Co9S8 (space group Fm-3m), Mn substituting for Co (6-fold site), 1 in 18 by PET-OMat-S (machine-learned potential) => substitution energy E_sub -0.07 eV
ZrWTe8 (space group P422), (110) surface, 9.1 Å film by PBE (remark: doubtful: it includes the strain energy of another functional's geometry) => E_surf 0.15 J/m2
Cs2Ag4Cl4IBr (space group Pm) by PBEsol => ⟨ε_∞⟩ 3.562, orientationally averaged refractive index in the long-wavelength limit 1.887
InAlS3 (space group R3c) by PBE => directional harmonic mean hole mass ⟨1/m_h*⟩⁻¹ 0.689 m0
MnP-type ZrTe (space group Pnma) by rVV10 => formation enthalpy -0.78 eV per atom
RbCs3H4 (space group Pm-3m) by PBEsol => calculated bandgap 1.60 eV
ZnCd2S3(100) surface (space group C2), film thickness 18.0 Å by r²SCAN+D4 => calculated E_g^dir 2.035 eV
chalcopyrite BeSiN2, V_Si⁰, 32-atom supercell, referenced to the pure elements by PBEsol => formation enthalpy 9.05 eV
chalcopyrite InAgSe2 (space group I-42d), Ge_In, with 25% germanium by PBEsol => lattice parameter a 6.044 Å, c 11.83 Å, ⟨d⟩ from the doped site to its 4 NNs 2.539 Å, relative change in mean atomic volume -1.057 %
ferroelectric NbLiO3(11-20) surface (space group R3c), film thickness 7.8 Å by PBE => electron affinity χ 4.12 eV [experiment: NbLiO3 (R3c): electron affinity = 1.5 eV]
Ga3InTeSeS2 (space group P3m1) by PBE0 => calculated bandgap 1.94 eV
NbTiBa2S6(10-10) surface (space group P-3m1), film thickness 17.5 Å by WC => calculated bandgap 0.00 eV
MgZnO2 (space group Pmc21) by r2SCAN (remark: doubtful: it includes the strain energy of another functional's geometry) => formation enthalpy -2.26 eV per atom
hR3-CaSi2(10-11) surface, film thickness 12.9 Å by r2SCAN (remark: doubtful: it includes the strain energy of another functional's geometry) => E_surf 1.05 J/m2
NiCo3Si8 (space group Cmmm), H_i⁰, 24-atom supercell, referenced to the pure elements by PET-OMat-S (machine-learned potential) => formation enthalpy 0.96 eV
Hf2CSn MAX phase (space group P6_3/mmc), N_C, with 12.5% nitrogen by rSCAN => density of electronic states g(E) within roughly 0.4 eV on either side of the Fermi level 0.335 states/eV per atom